First-principles data

formula	functional	remark	result
amorphous Ta93Hf7 oxide	r²SCAN with HSE06's shift	a learned potential made the glass	theoretical E_g (Tauc) 4.694 eV; real part of the refractive index at 633 nm 2.121
amorphous Ge39As29Te32	r²SCAN with HSE06's shift	a learned potential made the glass; this method failed a lab check: Tauc gap, between like materials	theoretical E_g (Tauc) 0.440 eV
amorphous 37Bi2O3·37TiO2·26ZnO	r²SCAN with HSE06's shift	a learned potential made the glass	theoretical E_g (Tauc) 3.484 eV; real part of the refractive index at 633 nm 2.397
amorphous Ge21Sb12Te67	r²SCAN with HSE06's shift	a learned potential made the glass; this method failed a lab check: Tauc gap, between like materials	theoretical E_g (Tauc) 0.609 eV